First-principles data

compound & symmetry & system & method & remark & result \\
\hline
WRu2Pt & Cmcm, No. 63 & - & PBEsol & - & density of states within about 0.4 eV of the Fermi level 0.544 states/eV per atom; shear modulus (Hill average) 195.3 GPa; Young's modulus (Hill average) 491.4 GPa; highest zone-centre vibration of the computed cell 247.0 cm⁻¹; Poisson's ratio (Hill average) 0.258; longitudinal speed of sound in a polycrystal 5.929 km/s \\
(11-20) BaV2F6 surface & P-31m, No. 162 & thickness t = 5.5 Å & HISS & not the ground state & net magnetic moment 0.67 μB per atom \\
TaNi3 & Pm-3n, No. 223 & neutral missing Ta atom, cell size N_atoms = 32 & HSE06 & - & density of states within about 0.4 eV of the Fermi level 0.528 states/eV per atom \\
SrMg4Pd2 & P42/mnm & neutral Mg vacancy, 28-atom cell, from the pure elements & SG4 & doubtful: it includes the strain energy of another functional's geometry & formation energy 1.55 eV \\
TiRu2Ni3Al4 & - & thin film exposing the (110) face, slab thickness of about 8 Å & HSE06 & - & calculated band gap 0.00 eV \\
La4TeSe2S5 & P1 & - & r²SCAN & - & volume 25.4 Å³ per atom \\
3R-silver indium oxide & - & Al-for-Ag substitution, 1/16 substitution & r²SCAN+D3(BJ) & doubtful & substitution energy -1.40 eV \\
(10-10) Cs2CaCdI6 surface & P-3m1, No. 164 & thickness t = 14.3 Å & PBEsol & - & surface energy 0.06 J/m² \\
(110) Zr4CN3 surface & P4/mmm, No. 123 & thickness t = 4.6 Å & HSE06 & - & calculated band gap 0.00 eV \\
In2Al3P2As3 & Cm & neutral Al vacancy (next to 2 As and 2 P), 30-atom cell, from the pure elements & r²SCAN+D3(BJ) & doubtful: it includes the strain energy of another functional's geometry & formation energy 4.95 eV \\
(100) Mg2IrZn2 surface & C2/c, No. 15 & thickness t = 9.1 Å & r²SCAN & - & work function 2.69 eV \\
Ta3Al2C & P4132 & Pb substituting for Al, 1 in 8 & PBEsol & doubtful & substitution energy 2.30 eV \\